Simulation summary

cubic LiPtAl₂ [Fm3̄m, No. 225]; PET-OMAD-S (machine-learned potential); bulk modulus: 121 GPa